First-principles data

formula  space group  system  functional  result
delafossite copper scandium oxide(01-12)  R-3m  -  the study of adsorption in HSE06+D4 (starting from r2SCAN's structures)  E_ads of OH (HSE06+D4) 0.46 eV
Lu2AgAl3  R-3m  (02-21) surface  the study of adsorption in HSE06+D4 (starting from r2SCAN's structures)  E_ads of OH (HSE06+D4) -2.14 eV; energy of adsorption of chlorine from D4-corrected HSE06 -2.63 eV; HSE06+D4 adsorption energy difference ΔE_Cl* − ΔE_OH* -0.48 eV
Y2Ni2Bi  Cmmm  (010) surface  the study of adsorption in HSE06+D4 (starting from r2SCAN's structures)  E_ads of OH (HSE06+D4) -1.59 eV; energy of adsorption of chlorine from D4-corrected HSE06 -2.13 eV; HSE06+D4 adsorption energy difference ΔE_Cl* − ΔE_OH* -0.54 eV